DFT results

ωB97M-V//ωB97X-D3(BJ) gives anion dissociation (GaH(OH)₂⁻ → Ga(OH)₂⁻ + H, gas phase) (remark: not checked against measurements) a 0 K dissociation energy of 1.50 eV.